{"formula": "tetragonal TbAgTe2", "sg": "#113", "xc": "r2SCAN+rVV10", "remark": "4f levels left out", "pressure derivative of the band gap [meV/GPa]": -26.7, "calculated band gap volume deformation potential [eV]": 1.26, "calculated direct band gap deformation potential ∂Eg,dir/∂ln V [eV]": 1.12, "bulk modulus −V(∂P/∂V) [GPa]": 47.1}
{"formula": "tetragonal Hf4ZrZn5", "sg": "#123", "xc": "r2SCAN meta-GGA", "DOS at the Fermi level [per eV per atom]": 0.21}
{"formula": "triclinic C20H17F5N2O2", "sg": "#1", "xc": "r2SCAN+rVV10", "VB1–VB2 splitting [eV]": 0.22}
{"formula": "orthorhombic Cu4Ge", "sg": "#74", "xc": "r2SCAN meta-GGA", "mean atomic volume [Å³/atom]": 12}
{"formula": "C15H9BrN2O3S", "sg": "P-1", "xc": "r2SCAN+rVV10", "VB1–VB2 splitting [eV]": 0.19}
{"formula": "monoclinic CaAu2F12", "sg": "#5", "xc": "r2SCAN+rVV10", "in-plane me* [m₀]": 8.3, "me* (DOS) [m₀]": 7.8, "electron effective density of states (Nc) at room temperature [cm^-3]": 5.5e+20, "E_CB2 − E_CB1 [eV]": 0.02, "hole effective mass [m₀]": 11, "effective hole mass in the layer plane [m₀]": 9.1}
{"formula": "C13H9N5O5Zn", "sg": "C2/c", "xc": "r2SCAN+rVV10", "convex hull distance ΔE_hull [meV per atom]": 321, "cohesive energy [eV/atom]": 5.10, "D_calc [g/cm^3]": 2.02}
{"formula": "monoclinic CuAs3O8", "sg": "#12", "xc": "r2SCAN meta-GGA", "E_f [eV/atom]": -1.1}